Simulation summary

According to HSE12s, a (11-20)-oriented surface of CoFe5 (P-3m1, No. 164) (4.0 Å film) has a magnetic moment of 2.87 μB/atom. According to optB86b-vdW, a (100)-oriented surface of Mn2YSi2 (I4/mmm, No. 139) (3.8 Å film) has a magnetic moment of 1.03 μB/atom. At the LDA level, a (110)-oriented surface of Pt3Co (Pmmm, No. 47) (4.4 Å film) shows a magnetic moment of 0.73 μB/atom. According to PBEsol, Co3Ge2 (R-3m, No. 166) has a magnetic moment of 0.18 μB/atom. According to rev-vdW-DF2, a (100) film of SnScSr (about 7 Å thick (on the ordered crystal's own axes), with Mn for the outermost Sc) has a magnetic moment of 0.87 μB/atom. At the PBEsol level, Fe3MnHf4 (P4/mmm, No. 123) shows a magnetic moment of 0.03 μB/atom. According to LDA, the (110) surface of TiRuFeAl (F-43m) (8.4 Å film) has a magnetic moment of 0.23 μB/atom. At the HISS level, IrCeGe3 (I4mm, No. 107) shows a magnetic moment of 0.20 μB/atom.